Calculated properties

We ran HSE06 with spin–orbit coupling on TeSe2 (space group R-3m, rhombohedral) and found that its intrinsic carrier conc. (T = 300 K) is 4.7e+16 cm^-3, its intrinsic carrier conc. (T = 600 K) is 1.7e+18 cm^-3 and its intrinsic carrier conc. (T = 900 K) is 8.3e+18 cm^-3.

We ran r²SCAN with spin–orbit coupling on Hg2ZnS3 (space group P3m1, trigonal) (remark: The undoped crystal's own electrons and holes change the coefficient by 10 μV/K or more up to 10¹⁹ per cm³ at 600 K and up to 10¹⁹ at 900 K, and the second set's often at heavier doping and lower temperature too. Those values, of which some even have their sign reversed, hang on the gap, and on giving electrons and holes the same relaxation time. r2SCAN usually makes a gap too narrow. HSE06 gives these bands a gap of 0.97 eV) and found that its intrinsic carrier conc. (T = 300 K) is 4.6e+15 cm^-3, its intrinsic carrier conc. (T = 600 K) is 4.6e+17 cm^-3 and its intrinsic carrier conc. (T = 900 K) is 2.8e+18 cm^-3.

When Sn2Sb2Te5 (space group P-3m1, trigonal) is calculated with HSE06 with spin–orbit coupling, the intrinsic carrier conc. (T = 300 K) is 7.6e+18 cm^-3, the intrinsic carrier conc. (T = 600 K) is 3.2e+19 cm^-3 and the intrinsic carrier conc. (T = 900 K) is 8.1e+19 cm^-3.

We ran HSE06 with spin–orbit coupling on Cd4ZnO5 (space group I4) and found that its intrinsic carrier conc. (T = 600 K) is 2.9e+15 cm^-3 and its intrinsic carrier conc. (T = 900 K) is 1.7e+17 cm^-3.

We ran HSE06 with spin–orbit coupling on gallium(III) telluride (space group I41md, tetragonal) and found that its intrinsic carrier conc. (T = 900 K) is 1.2e+16 cm^-3.

We ran HSE06 with spin–orbit coupling on Na2HgPb (space group F-43m, cubic) and found that its intrinsic carrier conc. (T = 300 K) is 3.5e+20 cm^-3, its intrinsic carrier conc. (T = 600 K) is 3.7e+20 cm^-3 and its intrinsic carrier conc. (T = 900 K) is 4.2e+20 cm^-3.

We ran r²SCAN with spin–orbit coupling on HgIn4As4Se (space group R3m) (remark: The undoped crystal's own electrons and holes change the coefficient by 10 μV/K or more up to 10¹⁹ per cm³ at 300 K, up to 10¹⁹ at 600 K and up to 10²⁰ at 900 K, and the second set's often at heavier doping and lower temperature too. Those values, of which some even have their sign reversed, hang on the gap, and on giving electrons and holes the same relaxation time. r2SCAN usually makes a gap too narrow. HSE06 gives these bands a gap of 0.21 eV) and found that its intrinsic carrier conc. (T = 300 K) is 4.2e+17 cm^-3, its intrinsic carrier conc. (T = 600 K) is 1.9e+18 cm^-3 and its intrinsic carrier conc. (T = 900 K) is 5e+18 cm^-3.

We ran r²SCAN with spin–orbit coupling on zirconium silicon sulfide (space group P4/nmm, tetragonal) (remark: The undoped crystal's own electrons and holes change the coefficient by 10 μV/K or more up to 10²⁰ per cm³ at 300 K, up to 10²¹ at 600 K and up to 10²¹ at 900 K, and the second set's often at heavier doping and lower temperature too. Those values hang on the overlap, and on giving electrons and holes the same relaxation time. r2SCAN can close a real gap) and found that its intrinsic carrier conc. (T = 300 K) is 2.2e+20 cm^-3, its intrinsic carrier conc. (T = 600 K) is 3.4e+20 cm^-3 and its intrinsic carrier conc. (T = 900 K) is 4.9e+20 cm^-3.

We ran HSE06 with spin–orbit coupling on AgCu2NbSe4 (space group P-42m) and found that its intrinsic carrier conc. (T = 900 K) is 5.4e+14 cm^-3.

We ran HSE06 with spin–orbit coupling on BiCuO2 (space group P21/m, monoclinic) and found that its intrinsic carrier conc. (T = 900 K) is 3.2e+15 cm^-3.

We ran HSE06 with spin–orbit coupling on La3SnO6 (space group Cmc21, orthorhombic) and found that its intrinsic carrier conc. (T = 300 K) is 6.5e+19 cm^-3, its intrinsic carrier conc. (T = 600 K) is 1.3e+20 cm^-3 and its intrinsic carrier conc. (T = 900 K) is 1.9e+20 cm^-3.

When MgGaN (space group P4/nmm, tetragonal) is calculated with r²SCAN with spin–orbit coupling (remark: The undoped crystal's own electrons and holes change the coefficient by 10 μV/K or more up to 10²¹ per cm³ at 300 K, up to 10²¹ at 600 K and up to 10²¹ at 900 K, and the second set's often at heavier doping and lower temperature too. Those values, of which some even have their sign reversed, hang on the overlap, and on giving electrons and holes the same relaxation time. r2SCAN can close a real gap), the intrinsic carrier conc. (T = 300 K) is 4.8e+21 cm^-3, the intrinsic carrier conc. (T = 600 K) is 4.8e+21 cm^-3 and the intrinsic carrier conc. (T = 900 K) is 4.8e+21 cm^-3.